Calculated properties

According to TASK, an O vacancy near the SiO2/Si(001) interface (model 2) (at a depth of 5.2 Å in amorphous SiO2 from interface 1, 2-fold coordinated by Si) (remark: one site in one model; shallow levels aren't counted) has an equilibrium charge state for any Fermi level position in the Si gap of 0.00 e.